{"compound": "trigonal PbZnSSe", "space_group": "P3m1", "system": "same cell size and shape as PbCdSSe", "method": "PBE+U", "remark": "doubtful", "electron effective mass [electron masses]": 0.40}
{"compound": "monoclinic In2Ga2SiO8", "space_group": "C2/m", "method": "PBE", "electron effective mass [electron masses]": 0.25}
{"compound": "tetragonal SnGeS4", "space_group": "I-4", "system": "+2.4% uniaxial deformation along [100], cell otherwise fixed", "method": "PBEsol", "electron effective mass [electron masses]": 0.35}
{"compound": "ZrTiO4", "space_group": "Cmmm", "system": "-0.5% biaxial strain in the (001) plane", "method": "vdW-DF-C09", "remark": "doubtful", "electron effective mass [electron masses]": 0.90}